TiZnGaAl (Pmmm) was studied in r2SCAN, where its Drude plasma frequency in the a direction equals 5.4 eV, its b-axis plasma energy equals 5.1 eV and its plasma energy along the c axis equals 5.1 eV. Within PBEsol, tetragonal Nb5Pd4As4 (I4/m) is found to have a ħΩ_p of 2.5 eV, a ⟨v_F²⟩^(1/2) of 0.27 ×10⁶ m/s, a ħω_ln of 15 meV, a coupling-weighted RMS phonon energy of 17 meV, an electron-phonon coupling constant λ times mean square phonon energy of 150 meV² and an energy below which phonons contribute 50% of the EPC constant λ of 15 meV.